First-principles data

MACE-MPA-0 (machine-learned potential) predicts that CdAuAgO₄ [P-1] has an isotropic shear modulus μ (Hill approximation) of 35.76 GPa, an E_Hill of 95.23 GPa, a Γ-point frequency of the computational cell's topmost phonon branch of 561.2 cm⁻¹, an energy relative to the composition-weighted average of Ag₂CdO₄ and Au₂CdO₄ in their I41/a forms of -3.304 meV/atom, a ν_VRH of 0.332 and an aggregate compressional wave velocity VP of 4.056 km/s. MACE-MPA-0 (machine-learned potential) predicts that Ni₄TiZr₂Ge₄ [Immm] has an isotropic shear modulus μ (Hill approximation) of 81.75 GPa, an E_Hill of 208.5 GPa, a Γ-point frequency of the computational cell's topmost phonon branch of 285.4 cm⁻¹, an energy relative to the composition-weighted average of Zr₃Ni₄Ge₄ and Ti₃Ni₄Ge₄ in their Immm forms of 11.41 meV/atom, a ν_VRH of 0.275 and an aggregate compressional wave velocity VP of 5.863 km/s. hybrid DFT (HSE06) gives CuScSe₂ [P3m1] an isotropic shear modulus μ (Hill approximation) of 29.55 GPa, an E_Hill of 77.69 GPa, an elastic stiffness c11 of 121.0 GPa, an elastic stiffness c12 of 48.81 GPa, an elastic stiffness c13 of 44.84 GPa and an elastic stiffness c33 of 110.5 GPa. PET-OMat-S (machine-learned potential) gives Cu₅Zn₇Ca₂Ge₄ [Fmm2] an isotropic shear modulus μ (Hill approximation) of 31.22 GPa, an E_Hill of 81.82 GPa, a Γ-point frequency of the computational cell's topmost phonon branch of 236.5 cm⁻¹, an energy relative to the composition-weighted average of CaCu₆Ge₂ and CaZn₆Ge₂ in their P4/mmm forms of -32.92 meV/atom, a ν_VRH of 0.310 and an aggregate compressional wave velocity VP of 4.199 km/s. PET-MAD-S 1.6 (machine-learned potential) predicts that Sn₄Zn₂Sr₃ [C2/m] has an isotropic shear modulus μ (Hill approximation) of 22.98 GPa, an E_Hill of 56.88 GPa, a ν_VRH of 0.238, an aggregate compressional wave velocity VP of 3.445 km/s, a transverse acoustic velocity vT in polycrystalline form of 2.021 km/s and a θD from the mean sound velocity of 218.4 K. DFT (PBEsol) gives ordered Mg₀.₂Cd₀.₈S [I-4] an isotropic shear modulus μ (Hill approximation) of 17.54 GPa, an E_Hill of 48.01 GPa, an elastic stiffness c11 of 79.70 GPa and an elastic stiffness c12 of 48.72 GPa. DFT (PBEsol) predicts that Hg2SSe [I-42d] has an isotropic shear modulus μ (Hill approximation) of 15.02 GPa, an E_Hill of 41.33 GPa, an elastic stiffness c11 of 66.22 GPa, an elastic stiffness c12 of 50.21 GPa, an elastic stiffness c13 of 50.33 GPa and an elastic stiffness c33 of 66.05 GPa. rVV10 predicts that ordered Sn₀.₄Ge₀.₆Te [R3m] has an isotropic shear modulus μ (Hill approximation) of 19.34 GPa, an E_Hill of 48.48 GPa, an elastic stiffness c11 of 75.35 GPa and an elastic stiffness c12 of 18.40 GPa. PET-OMAD-S (machine-learned potential) predicts that Mo₃VTa₂ [R-3m] has an isotropic shear modulus μ (Hill approximation) of 63.23 GPa, an E_Hill of 173.1 GPa, a Γ-point frequency of the computational cell's topmost phonon branch of 395.1 cm⁻¹, an energy relative to the composition-weighted average of TaV₂ and TaMo₂ in their Fd-3m forms of -43.54 meV/atom, a ν_VRH of 0.369 and an aggregate compressional wave velocity VP of 5.024 km/s. DFT (PBEsol) gives Be₃Li₆Si₂Ge [Imm2] an isotropic shear modulus μ (Hill approximation) of 61.09 GPa, an E_Hill of 139.4 GPa, a Γ-point frequency of the computational cell's topmost phonon branch of 509.1 cm⁻¹, an energy relative to the composition-weighted average of Li₂BeSi and Li₂BeGe in their F-43m forms of 0.019 meV/atom, a ν_VRH of 0.141 and an aggregate compressional wave velocity VP of 7.993 km/s. SevenNet-0 (machine-learned potential) gives ordered Rb₀.₅K₀.₅CO [Cmcm] an isotropic shear modulus μ (Hill approximation) of 10.50 GPa, an E_Hill of 26.07 GPa, a Γ-point frequency of the computational cell's topmost phonon branch of 2285 cm⁻¹, a ν_VRH of 0.241, an aggregate compressional wave velocity VP of 3.645 km/s and a transverse acoustic velocity vT in polycrystalline form of 2.129 km/s. PET-OMat-S (machine-learned potential) predicts that SrFe2NAs [Cmcm] has an isotropic shear modulus μ (Hill approximation) of 64.73 GPa, an E_Hill of 159.4 GPa, a ν_VRH of 0.231, an aggregate compressional wave velocity VP of 5.342 km/s, a transverse acoustic velocity vT in polycrystalline form of 3.158 km/s and a θD from the mean sound velocity of 424.7 K. DFT (PBEsol) predicts that TiMg₆O₈ [Fm-3m] has an isotropic shear modulus μ (Hill approximation) of 101.8 GPa, an E_Hill of 246.0 GPa, an elastic stiffness c11 of 248.5 GPa and an elastic stiffness c12 of 86.43 GPa. DFT (PBEsol) predicts that Cs2Ga2AsPO [Cm] has an isotropic shear modulus μ (Hill approximation) of 21.36 GPa, an E_Hill of 52.38 GPa, a Γ-point frequency of the computational cell's topmost phonon branch of 618.5 cm⁻¹, an energy relative to the composition-weighted average of Cs₂Ga₂As₂O and Cs₂Ga₂P₂O in their C2/m forms of 3.235 meV/atom, a ν_VRH of 0.226 and an aggregate compressional wave velocity VP of 3.482 km/s. PET-OMAD-S (machine-learned potential) predicts that Al₇Ag₂La₃ [R-3m] has an isotropic shear modulus μ (Hill approximation) of 31.96 GPa, an E_Hill of 83.13 GPa, an elastic stiffness c11 of 109.1 GPa, an elastic stiffness c12 of 58.73 GPa, an elastic stiffness c13 of 34.39 GPa and an elastic stiffness c33 of 153.7 GPa. PET-MAD-S 1.6 (machine-learned potential) gives Cu4Al3 [R3] an isotropic shear modulus μ (Hill approximation) of 30.40 GPa, an E_Hill of 83.85 GPa, an elastic stiffness c11 of 162.6 GPa, an elastic stiffness c12 of 85.83 GPa, an elastic stiffness c13 of 90.73 GPa and an elastic stiffness c33 of 180.2 GPa. EAM (force field) predicts that Al₂CuNi₂ [P3m1] has an isotropic shear modulus μ (Hill approximation) of 18.50 GPa, an E_Hill of 52.27 GPa, an elastic stiffness c11 of 128.4 GPa, an elastic stiffness c12 of 105.5 GPa, an elastic stiffness c13 of 69.78 GPa and an elastic stiffness c33 of 151.6 GPa. MACE-MPA-0 (machine-learned potential) predicts that PbSiO₃ (lead metasilicate) [Pm-3m] has an isotropic shear modulus μ (Hill approximation) of 69.78 GPa, an E_Hill of 180.8 GPa, an elastic stiffness c11 of 167.8 GPa, an elastic stiffness c12 of 137.6 GPa, an elastic stiffness c44 of 167.1 GPa and a ν_VRH of 0.296. In experiments on PbSiO3 (amorphous), the Young's modulus is 44.08 GPa. PET-OMat-S (machine-learned potential) predicts that PtCuNb₁₆ [Cmmm] has an isotropic shear modulus μ (Hill approximation) of 36.14 GPa, an E_Hill of 101.4 GPa, a Γ-point frequency of the computational cell's topmost phonon branch of 220.2 cm⁻¹, an energy relative to the composition-weighted average of Nb₈Pt and Nb₈Cu in their Fmmm forms of 0.764 meV/atom, a ν_VRH of 0.403 and an aggregate compressional wave velocity VP of 4.964 km/s. SevenNet-0 (machine-learned potential) predicts that Co₂Ir₃Ru [P-1] (remark: not the ground state) has an isotropic shear modulus μ (Hill approximation) of 57.26 GPa, an E_Hill of 160.5 GPa, a ν_VRH of 0.402, an aggregate compressional wave velocity VP of 4.603 km/s, a transverse acoustic velocity vT in polycrystalline form of 1.866 km/s and a θD from the mean sound velocity of 264.9 K. PET-OMAD-S (machine-learned potential) gives ordered K₀.₅Na₀.₅CaBr₃ [R3] an isotropic shear modulus μ (Hill approximation) of 9.68 GPa, an E_Hill of 25.28 GPa, an elastic stiffness c11 of 34.08 GPa, an elastic stiffness c12 of 19.00 GPa, an elastic stiffness c13 of 14.65 GPa and an elastic stiffness c33 of 31.65 GPa. DFT (PBEsol) predicts that Ga₇As₅Sb₂ [R3m] has an isotropic shear modulus μ (Hill approximation) of 36.50 GPa, an E_Hill of 91.61 GPa, an elastic stiffness c11 of 115.0 GPa, an elastic stiffness c12 of 39.47 GPa and an elastic stiffness c13 of 31.05 GPa. PET-OMat-S (machine-learned potential) gives In₂Tl₃I₅ [C2/m] an isotropic shear modulus μ (Hill approximation) of 5.39 GPa, an E_Hill of 14.28 GPa, a ν_VRH of 0.324, an aggregate compressional wave velocity VP of 1.940 km/s, a transverse acoustic velocity vT in polycrystalline form of 0.989 km/s and a θD from the mean sound velocity of 93.10 K. DFT (PBEsol) predicts that SnCdAsSb [I2₁2₁2₁] has an isotropic shear modulus μ (Hill approximation) of 20.15 GPa, an E_Hill of 53.00 GPa and a ν_VRH of 0.315. MACE-MPA-0 (machine-learned potential) predicts that Nb2MnSi2 [P4/mbm] (remark: not the ground state) has an isotropic shear modulus μ (Hill approximation) of 86.95 GPa, an E_Hill of 215.7 GPa, an elastic stiffness c11 of 179.9 GPa, an elastic stiffness c12 of 74.34 GPa, an elastic stiffness c13 of 136.5 GPa and an elastic stiffness c33 of 298.1 GPa. DFT (PBEsol) gives Zn₂Cd₂KAs₃ [R-3m] an isotropic shear modulus μ (Hill approximation) of 21.89 GPa, an E_Hill of 55.97 GPa, an elastic stiffness c11 of 100.6 GPa, an elastic stiffness c12 of 34.16 GPa, an elastic stiffness c13 of 19.29 GPa and an elastic stiffness c33 of 54.55 GPa. r²SCAN+D3(BJ) gives Mg₂SeBr₂ [C2/m] an isotropic shear modulus μ (Hill approximation) of 16.96 GPa, an E_Hill of 42.48 GPa and a ν_VRH of 0.253. SevenNet-0 (machine-learned potential) predicts that ScYAsTe [R3m] has an isotropic shear modulus μ (Hill approximation) of 28.13 GPa, an E_Hill of 73.46 GPa, an elastic stiffness c11 of 99.03 GPa, an elastic stiffness c12 of 43.92 GPa, an elastic stiffness c13 of 44.40 GPa and an elastic stiffness c33 of 103.8 GPa. EAM (force field) predicts that NiPd₃Fe₂ [C2/m] has an isotropic shear modulus μ (Hill approximation) of 51.27 GPa, an E_Hill of 140.0 GPa, a ν_VRH of 0.365, an aggregate compressional wave velocity VP of 4.860 km/s, a transverse acoustic velocity vT in polycrystalline form of 2.242 km/s and a θD from the mean sound velocity of 317.5 K. PET-OMat-S (machine-learned potential) gives InNbTaC [P-6m2] an isotropic shear modulus μ (Hill approximation) of 94.28 GPa, an E_Hill of 234.8 GPa, an elastic stiffness c11 of 265.3 GPa, an elastic stiffness c12 of 75.12 GPa, an elastic stiffness c13 of 109.5 GPa and an elastic stiffness c33 of 268.5 GPa. PET-OMAD-S (machine-learned potential) gives AgCu₃Si₂S₂Se₄ [P1] an isotropic shear modulus μ (Hill approximation) of 25.01 GPa, an E_Hill of 67.02 GPa, a Γ-point frequency of the computational cell's topmost phonon branch of 444.8 cm⁻¹, an energy relative to the composition-weighted average of Cu₂SiSSe₂ and Ag₂SiSSe₂ in their Cmc21 forms of 7.561 meV/atom, a ν_VRH of 0.340 and an aggregate compressional wave velocity VP of 4.489 km/s. SevenNet-0 (machine-learned potential) gives Si₄AsN₃O₂ [P1] an isotropic shear modulus μ (Hill approximation) of 42.20 GPa, an E_Hill of 108.0 GPa, a Γ-point frequency of the computational cell's topmost phonon branch of 824.4 cm⁻¹, a ν_VRH of 0.280, an aggregate compressional wave velocity VP of 6.637 km/s and a transverse acoustic velocity vT in polycrystalline form of 3.672 km/s.